Computed values

When α-phase Ga2O3 (space group R-3c) with 3.12% of the Ga atoms replaced by Ti (1.3×10²¹ cm⁻³) (periodic charge-neutral dopants, lattice of the undoped crystal from r2SCAN, site point group 1, no spin-orbit coupling) is calculated with TASK on r2SCAN geometries (remark: not checked against measurements; another form is close in energy, and other methods may prefer it), the mean energy of the lowest majority-spin Ti d level in the conduction band above the valence band edge is 5.25 eV, the lower band edge of the lowest majority-channel Ti d resonance in the conduction band with respect to the VBM is 5.17 eV, the majority-spin lowest Ti d band top in the conduction band, referenced to the valence band maximum is 5.39 eV, the degree of filling of the lowest majority-spin titanium d impurity level in the conduction band is 0.0 % and the fraction on Ti of the lowest Ti d level in the majority-spin conduction band is 86 %.